{"compound": "Lu₂CoZn₄Pb₄", "space_group": "Pmm2, orthorhombic", "method": "SevenNet-l3i5 (machine-learned potential)", "remark": "without LO-TO splitting", "highest zone-center phonon [cm⁻¹]": 219}
{"compound": "ordered Ca₀.₅Sr₀.₅ZrO₃", "space_group": "P4/mmm, tetragonal", "method": "rigid-ion Morse (force field)", "remark": "without LO-TO splitting", "highest zone-center phonon [cm⁻¹]": 920}